{"formula": "CuCd2GaTe4", "sg": "I-42m", "case": "(110) surface", "xc": "band alignment (HSE06, as a correction to r2SCAN+rVV10)", "CBM energy above the H⁺/H₂ level at pH 7 (HSE06) [eV]": -0.06, "depth of the valence band edge below the water oxidation level at pH 7 with the HSE06 hybrid functional [eV]": 0.16, "min(HER margin, OER margin) at pH = 7 (HSE06, most stable surface) [eV]": -0.06}